Calculations on Bi-site Te (Te$_\text{Bi}$) (4-fold site) in Bi$_{13}$O$_{20}$ in I23 (1 out of 13) with GGA-PBE yield a DOS near E$_{F}$ (about ±0.4 eV) of 0.000 states/eV per atom. Calculations on Ga$_{3}$InPSb$_{3}$ in R3m with r²SCAN yield a DOS near E$_{F}$ (about ±0.4 eV) of 0.031 states/eV per atom. With GGA-PBEsol, we obtain for a neutral Al vacancy in B2 AlIr in Pm-3m (32-atom cell) (remark: doubtful) a DOS near E$_{F}$ (about ±0.4 eV) of 0.135 states/eV per atom. Calculations on Al$_{7}$Ni in C2/m with DFT-LDA yield a DOS near E$_{F}$ (about ±0.4 eV) of 0.365 states/eV per atom. With GGA-PBEsol, we obtain for Al$_{3}$Ni in P$\bar{6}$m2 a DOS near E$_{F}$ (about ±0.4 eV) of 0.436 states/eV per atom. Calculations on S-site As (As$_\text{S}$) (site 2 of 5) in Ti$_{3}$S$_{5}$Se in P3m1 (1 out of 20) with r²SCAN+D3(BJ) yield a DOS near E$_{F}$ (about ±0.4 eV) of 0.222 states/eV per atom. Calculations on Cu with PBE+D4 yield a DOS near E$_{F}$ (about ±0.4 eV) of 0.280 states/eV per atom. With GGA-PBE, we obtain for Ru-site Fe (Fe$_\text{Ru}$) (site 1 of 7) in PtRu$_{11}$ in Pmm2 (Fe doping level: 4.55%) a DOS near E$_{F}$ (about ±0.4 eV) of 0.946 states/eV per atom, a spin polarization near the Fermi level of 2.54 % and a largest on-site spin moment of 2.157 μ_B.